compound, symmetry, case, method, result
AlGa2P3, "I-4m2, No. 119", at 6 GPa, r2SCAN, unit-cell parameter a 3.785 Å; c-axis lattice parameter 16.04 Å; crystallographic density D_x 3.750 g/cm3; average nearest-neighbor distance ⟨d_NN⟩ 2.316 Å; shortest center-to-vertex distance in the Al coordination polyhedron 2.317 Å; largest Al–ligand distance in the first coordination shell 2.317 Å
Br5ClPb2Sr, "Cm, No. 8", -, r2SCAN, unit-cell parameter a 17.65 Å; lattice parameter b 4.586 Å; c-axis lattice parameter 7.775 Å; crystallographic density D_x 4.951 g/cm3; average nearest-neighbor distance ⟨d_NN⟩ 2.989 Å; angle β between the conventional lattice vectors a and c 93.03 deg